According to r²SCAN+rVV10, the etch step (*O)SiF3 + F(g) → *O• + SiF4(g) (F• breaking the last Si-O back bond, from the Si side; once the site has reacted with 2 HF) on amorphous SiO2 with 4.1 F/nm² (at a site where one Si atom starts bonded to F at 1.56, F at 1.57, F at 1.57, O at 1.60 Å, 1.45 nm² cell) (remark: not checked against measurements; one patch of a glass that a learned potential made; one site of one small amorphous model; the surface is metastable, as it has a lower form) has an E_ads of the reactant prior to reaction (more negative = stronger binding) of -0.13 eV, a net reaction energy including product desorption, relative to the separated reactants of -0.51 eV, an energy of the adsorbed product state with respect to the separated reactants of -1.01 eV and a ΔE_des of the gaseous product of 0.51 eV. At the RPBE//rev-vdW-DF2 level, the reaction step from Al(CH3)3* and PtF6* to Al(CH3)3F* and PtF5* on the Pt(111) facet (remark: a bond is so stretched that an adsorbate may be little more than its pieces; only an estimate, as no saddle converged; the top lies below the separated reactants or products) shows an activation barrier with respect to the separately adsorbed reactants of -0.03 eV. According to optB88-vdW//rev-vdW-DF2, the reaction Mo(PhEt)2* → Mo(PhEt)* + PhEt* on Mo(110) precovered with 4.6 NH per nm² (1.75 nm² cell, PhEt: ethylbenzene) (remark: the same calculation in rev-vdW-DF2 missed its lab check on clean surfaces' barriers; the path may rise further; any barrier to entering the layer is left out; only an estimate, as no saddle converged) has a saddle-point energy with respect to the gaseous reactant of -0.16 eV. At the r²SCAN+rVV10 on r²SCAN geometries level, cleavage through a sheet of Sc on Ir sites in the (111) plane of Ir in Fm-3m (3.91 Sc per nm² or 1 per 4 primitive cells of the plane, neutral cell, cut between atomic planes 2.22 Å apart) (remark: not checked against measurements) shows a Griffith work of fracture after relaxation (both fracture surfaces together) of 5.66 J/m2. According to rev-vdW-DF2//r²SCAN+rVV10, the etch step (*Ge)2(*SiH)Ge• + HF(g) → (*Ge)2(*SiH)GeF + H(g) (the dangling bond taking F from HF) on H-covered Si0.5Ge0.5(100) surface (2×1, 1 H on each dimer atom) (1.22 nm² cell) (remark: not checked against measurements; one random arrangement of the alloy) has an energy of the separated products relative to the separated reactants of 1.25 eV. According to rev-vdW-DF2, the reaction HCOOH* → HCO* + OH* on Ru(0001) precovered with 5.9 CH3 per nm² (1.02 nm² cell) (remark: this method missed its lab check on clean surfaces' barriers) has an ETS − EIS, with the adsorbed reactant as initial state of 0.29 eV and a ΔΔE_TS (covered − clean, each vs. gas phase) of 0.16 eV. At the r²SCAN+rVV10 level, a self-standing TiO2(111) film of 4 cationic layers derived from the bulk brookite structure (indexed on a 9.2 × 5.4 × 5.1 Å cell, with 4 H2O taken up on each face per 74 Å² cell) (remark: not checked against measurements; sensitive to the arrangement of H; the k-mesh can miss a band edge) shows an E_vac − E_CBM(bulk) averaged over both faces of 3.96 eV. At the B3LYP-D4/C-PCM level, the first transition state in the aqueous cleavage of the Si-C bond of Si(OH)3-CH2Si(OH)3 (a cluster model of SiC or SiCO) by acid hydrolysis with H3O⁺ (3 further explicit waters, etchant at 1 mol/L, dissociative path; at this point: H transfer) shows a Si–C_LG distance (LG: leaving group) of 1.923 Å and an imag. freq. (abs. value) of 1230 cm-1. According to r²SCAN+rVV10//rev-vdW-DF2, Me-amd* + SiI* formation from SiIN(C(CH3)(NCH3))(CH3)* on (110)-oriented, Co/Si-terminated CoSi2 (Me-amd: N,N'-dimethylacetamidinate) (remark: the same calculation in rev-vdW-DF2 missed its lab check) has an ETS − EIS, with the adsorbed reactant as initial state of 0.24 eV. According to r²SCAN+rVV10//rev-vdW-DF2, the elementary step *BOC(CH3)(CHC(CH3)(O)) → *acac + *B over Rh(100) (acac: acetylacetonate) (remark: not checked against measurements) has an energy change of the surface reaction, each species adsorbed on its own of 0.09 eV. At the harmonic transition-state theory on rev-vdW-DF2 level, the reaction Ti(CH3)2(NH3)Cp2* → Ti(CH3)(NH3)Cp2* + CH3* on N/Ti-terminated TiN(100) (remark: this method missed its lab check on barriers) shows a log10(kf/s⁻¹) at 200 °C of 7.3, a log10(kf/s⁻¹) at 300 °C of 8.4, a log10(kf/s⁻¹) at 400 °C of 9.2 and a 300 °C reverse rate constant per site at unit coverages, log10(k/s⁻¹) of 5.9. According to r²SCAN+rVV10, a C atom (bonded to 3 H and C; one of 3 alike) of intact adsorbed AlEt3 on GaN(10-10) (clean surface) (coverage 1.01 per nm²) (remark: at best metastable, as a reacted form is lower) has a min. C-H bond distance of 1.09 Å, a maximum C–H bond length of 1.10 Å, a length of the C–C bond of 1.54 Å and a z coordinate relative to the highest non-hydrogen atom of the slab without adsorbate of 2.3 Å. At the r²SCAN ΔSCF on r²SCAN+rVV10 geometries level, a surface Cu atom (bonded to 2 O, and to Cl of the adsorbate; 0.5 Å below the adsorbate-free surface's top heavy atom) beside reacted Si2Cl6 (split into Cl4Si2 (on Cu and O) and 2 × Cl (on Cu)) on Cu2O(111) (clean surface) (coverage 0.81 per nm²) (remark: its lab check passed, but had no case like this; another termination may be more stable; the surface is metastable, as it has a lower form; other products may be lower; less sure for a transition metal in a compound) shows an initial-state contribution to the Cu 2p3/2 core-level shift relative to the substrate peak of -0.57 eV. According to r2SCAN, a Zn atom (bonded to 5 O; 2.96 Å from the defect) at interstitial H (charge +1; as a hydroxyl; nearest metals Ga at 2.3 Å, In at 2.5 Å, Ga at 2.8 Å, In at 2.9 Å and Zn at 3.0 Å) in amorphous In-Ga-Zn-O (In:Ga:Zn = 5:1:3) (remark: such values missed their lab check; a learned potential made the glass; includes a lasting rearrangement of the glass) has a ⁶⁷Zn quadrupolar coupling constant C_Q of -22.1 MHz and an asymmetry parameter η of the electric field gradient tensor of 0.69. At the G0W0@r²SCAN + r²SCAN relaxation energies level, Sb_C in orthorhombic Si2CN4 (silicon carbodiimide nitride) in Aea2 (remark: the carriers may be the host's own; a charge may not be stable; the host's gap may be too narrow; not converged with the cell's size; not checked against measurements) shows a charge-state transition level (-/2-) referenced to the VBM of 5.58 eV. At the PBEsol (partly with r²SCAN force constants) + T-matrix level, Zn on C's site in 4H-SiC in P63mc (4H polytype, hexagonal (h) C site, charge -1, 1 unpaired electron) (remark: not checked against measurements; the defect's scattering is probably a little low; a charged defect's resonance can depend on the cell's size; leaves out scattering by the defect's spin or reorientation; rough, as its electronic state depends on the k-points; sensitive to a small gap between the defect's levels) shows a minimum resonant phonon-scattering frequency, sharp or broad, from the phase shifts δ(ω) of 3.5 THz.